MgBeS2 (I-42d) by DD-r²SCANH -> energy by which the lowest direct gap exceeds the band gap with the DD-r2SCANH functional 0.00 eV
triclinic manganese tin oxide (MnSn2O5) (P-1), (1 0 -2) surface plane by r2SCAN -> surface energy σ 1.1 J/m2
Ti3Ge (Cmcm), (131) surface by r2SCAN -> surface energy σ 2.0 J/m2
tetragonal MgGa2SiN4 (1 0 1) surface (I-42m) by r²SCAN+rVV10 -> surface energy σ 2.8 J/m2
monoclinic Fr3SbTe3 (C2/c) by r²SCAN+D4 -> bulk modulus 12 GPa
monoclinic V3(PO4)2 (P2_1/c), neutral vanadium monovacancy by r²SCAN+U -> ΔM_tot per vacancy 1 μ_B
hexagonal niobium sulfide (Nb3S4) (P6_3/m) by r²SCAN+rVV10 -> mean atomic volume 19 Å3/atom
orthorhombic YGe2VTe6 (Fdd2) by r2SCAN -> heat of formation -0.5 eV per atom
monoclinic Li2SrCaMgSiN4 (1 2 -1) surface (P2_1/m) by r2SCAN -> surface energy σ 0.8 J/m2
tetragonal Mg-Pd-Sn compound MgPd2Sn (I4/mmm) by r2SCAN -> heat of formation -0.7 eV per atom
cubic Ir-Ga-Al compound Ir4Ga3Al (3 2 1) surface (Im-3m) by r2SCAN -> surface energy σ 1.6 J/m2
orthorhombic strontium palladium oxide (SrPdO3) (Pnma) by r²SCAN+rVV10 -> heat of formation -1.6 eV per atom
orthorhombic yttrium indium titanium oxide (YInTiO5) (Pnma), (1 0 1) surface plane by r2SCAN -> surface energy σ 1.0 J/m2
cubic protactinium arsenide (Pa3As4) (I-43d), (2 1 1) surface plane by r2SCAN -> surface energy σ 1.1 J/m2
monoclinic CuGeAsTe (0 0 1) surface (P2/m) by the study of adsorption in HSE06 (starting from r²SCAN+rVV10's structures) -> COOH adsorption energy (HSE06) -0.97 eV, HCOO adsorption energy (HSE06) -0.38 eV, HSE06 adsorption energy difference (COOH minus HCOO) -0.59 eV
orthorhombic strontium magnesium aluminum nitride (SrMg2AlN3) (Pnnm) by r2SCAN -> heat of formation -1.1 eV per atom